compound; space group; theory; formation energy [eV per atom]
AgCo₃Pd₂Se₈; R3m, rhombohedral; r²SCAN; -0.3
Pb₂OI₂; C2/m, monoclinic; r2SCAN+rVV10; -1.0